P42/nmc tetragonal ZrO<sub>2</sub>:(La,F), La on 12.5% of cation sites, F on 6.25% of anion sites (fully relaxed, single Zr<sub>28</sub>La<sub>4</sub>O<sub>60</sub>F<sub>4</sub> SQS) was studied in DFT (r2SCAN) (remark: not checked against measurements; the tetragonal cell is distorted, and is tetragonal only on average), where its shortest edge of the pseudocubic cell equals 5.191 Å, its middle edge of the pseudocubic cell equals 5.192 Å and its longest edge of the pseudocubic cell equals 5.281 Å.

Within DFT (r2SCAN), t-phase Hf<sub>0.5</sub>Zr<sub>0.5</sub>O<sub>2</sub> (space group P42/nmc) with 12.5 cation% Y and 6.25 cation% W (fully relaxed, single Hf<sub>13</sub>Zr<sub>13</sub>Y<sub>4</sub>W<sub>2</sub>O<sub>64</sub> SQS) (remark: not checked against measurements; the tetragonal cell is distorted, and is tetragonal only on average) is found to have a shortest edge of the pseudocubic cell of 5.084 Å, a middle edge of the pseudocubic cell of 5.148 Å and a longest edge of the pseudocubic cell of 5.307 Å.

monoclinic (P21/c) HfO2 with Si on 6.25% of the cation sites, with the dopants filling adjacent cation planes in turn, normal to the polar phase's c axis (stress-free, Hf30Si2O64 cell) was studied in DFT (LDA) (remark: not checked against measurements), where its shortest edge of the pseudocubic cell equals 5.021 Å, its middle edge of the pseudocubic cell equals 5.079 Å and its longest edge of the pseudocubic cell equals 5.237 Å.

orthorhombic antipolar Hf<sub>0.5</sub>Zr<sub>0.5</sub>O<sub>2</sub> (space group No. 61, Pbca) containing gadolinium on 6.25% of its cation sites and charge-balancing oxygen vacancies on 1.56% of its O sites (in-plane lattice fixed to the polar phase's (111) plane at -3% biaxial strain, most stable orientation of this phase, one Hf<sub>15</sub>Zr<sub>15</sub>Gd<sub>2</sub>O<sub>63</sub> special quasirandom structure) was studied in DFT (PBEsol) (remark: not checked against measurements), where its shortest edge of the pseudocubic cell equals 4.974 Å, its middle edge of the pseudocubic cell equals 5.036 Å and its longest edge of the pseudocubic cell equals 5.194 Å.

Within DFT (LDA), antipolar orthorhombic (Pbca) ZrO2 with Ce on 6.25% of the cation sites (clamped to the polar phase's (111) plane at -1% biaxial strain, in its own lowest orientation, one quasi-random Zr30Ce2O64 cell) (remark: not checked against measurements) is found to have a shortest edge of the pseudocubic cell of 5.009 Å, a middle edge of the pseudocubic cell of 5.038 Å and a longest edge of the pseudocubic cell of 5.204 Å.

Within DFT (LDA), monoclinic ZrO<sub>2</sub>, space group P21/c (in-plane lattice fixed to the polar phase's (111) plane at -1% biaxial strain, most stable orientation of this phase) (remark: not checked against measurements; the monoclinic phase is strongly distorted) is found to have a shortest edge of the pseudocubic cell of 5.029 Å, a middle edge of the pseudocubic cell of 5.135 Å and a longest edge of the pseudocubic cell of 5.314 Å.

ZrO<sub>2</sub> in the monoclinic P21/c phase with cation-site fractions of 12.5% Al and 6.25% Si and a compensating O-site vacancy fraction of 3.12% (fully relaxed, single Zr<sub>26</sub>Al<sub>4</sub>Si<sub>2</sub>O<sub>62</sub> SQS) was studied in DFT (PBEsol) (remark: not checked against measurements), where its shortest edge of the pseudocubic cell equals 5.090 Å, its middle edge of the pseudocubic cell equals 5.103 Å and its longest edge of the pseudocubic cell equals 5.277 Å.

Within DFT (r2SCAN), ZrO<sub>2</sub> in the monoclinic P21/c phase with cation-site fractions of 6.25% Gd and 6.25% Sc and a compensating O-site vacancy fraction of 3.12% (fully relaxed, single Zr<sub>28</sub>Gd<sub>2</sub>Sc<sub>2</sub>O<sub>62</sub> SQS) (remark: not checked against measurements) is found to have a shortest edge of the pseudocubic cell of 5.189 Å, a middle edge of the pseudocubic cell of 5.222 Å and a longest edge of the pseudocubic cell of 5.339 Å.

tetragonal (P42/nmc) ZrO2 with Sc on 6.25% of the cation sites and compensating vacancies on 1.56% of the O sites (stress-free, one quasi-random Zr30Sc2O63 cell) was studied in DFT (r2SCAN) (remark: not checked against measurements), where its shortest edge of the pseudocubic cell equals 5.090 Å, its middle edge of the pseudocubic cell equals 5.091 Å and its longest edge of the pseudocubic cell equals 5.200 Å.

tetragonal (P42/nmc) ZrO<sub>2</sub> doped with 6.25 at.% Si (cation basis) (in-plane lattice fixed to the polar phase's (001) plane at -2% biaxial strain, most stable orientation of this phase, one Zr<sub>30</sub>Si<sub>2</sub>O<sub>64</sub> special quasirandom structure) was studied in r2SCAN+rVV10 (remark: not checked against measurements), where its shortest edge of the pseudocubic cell equals 4.948 Å, its middle edge of the pseudocubic cell equals 5.107 Å and its longest edge of the pseudocubic cell equals 5.200 Å.

Within r2SCAN+rVV10, monoclinic (P21/c) Hf0.5Zr0.5O2 with Gd on 6.25% of the cation sites, Ge on 3.12% of the cation sites and compensating vacancies on 1.56% of the O sites (stress-free, one quasi-random Zr15Hf14Gd2GeO63 cell) (remark: not checked against measurements) is found to have a shortest edge of the pseudocubic cell of 5.147 Å, a middle edge of the pseudocubic cell of 5.217 Å and a longest edge of the pseudocubic cell of 5.299 Å.

Hf<sub>0.5</sub>Zr<sub>0.5</sub>O<sub>2</sub>:Sr (3.12 cat%) in the monoclinic P21/c phase with compensating V_O on 1.56% of sites (in-plane lattice fixed to the polar phase's (111) plane at +1% biaxial strain, most stable orientation of this phase, one Zr<sub>16</sub>Hf<sub>15</sub>SrO<sub>63</sub> special quasirandom structure) was studied in r2SCAN+rVV10 (remark: not checked against measurements), where its shortest edge of the pseudocubic cell equals 4.945 Å, its middle edge of the pseudocubic cell equals 5.104 Å and its longest edge of the pseudocubic cell equals 5.307 Å.

tetragonal (P42/nmc) Hf0.5Zr0.5O2 with Si on 6.25% of the cation sites (clamped to the polar phase's (001) plane at -1% biaxial strain, in its own lowest orientation, one quasi-random Hf15Zr15Si2O64 cell) was studied in DFT (r2SCAN) (remark: not checked against measurements; the tetragonal cell is distorted, and is tetragonal only on average), where its shortest edge of the pseudocubic cell equals 4.984 Å, its middle edge of the pseudocubic cell equals 5.083 Å and its longest edge of the pseudocubic cell equals 5.267 Å.

Within DFT (r2SCAN), lanthanum- and tantalum-codoped Hf<sub>0.5</sub>Zr<sub>0.5</sub>O<sub>2</sub>, space group Pbcn (No. 60), cation-site fractions 3.12% La and 3.12% Ta (fully relaxed, single Hf<sub>15</sub>Zr<sub>15</sub>LaTaO<sub>64</sub> SQS) (remark: not checked against measurements) is found to have a shortest edge of the pseudocubic cell of 4.967 Å, a middle edge of the pseudocubic cell of 5.236 Å and a longest edge of the pseudocubic cell of 5.733 Å.

P42/nmc tetragonal ZrO<sub>2</sub>, Gd on 12.5% of cation sites, compensating O vacancies on 3.12% of O sites (in-plane lattice fixed to the polar phase's (001) plane at 0% biaxial strain, most stable orientation of this phase, one Zr<sub>28</sub>Gd<sub>4</sub>O<sub>62</sub> special quasirandom structure) was studied in DFT (LDA) (remark: not checked against measurements), where its shortest edge of the pseudocubic cell equals 5.064 Å, its middle edge of the pseudocubic cell equals 5.067 Å and its longest edge of the pseudocubic cell equals 5.228 Å.

Within DFT (r2SCAN), non-polar orthorhombic (Pbcn) HfO2 with uncompensated vacancies on 3.12% of the O sites (stress-free, Hf32O62 cell) (remark: not checked against measurements) is found to have a shortest edge of the pseudocubic cell of 4.914 Å, a middle edge of the pseudocubic cell of 5.206 Å and a longest edge of the pseudocubic cell of 5.710 Å.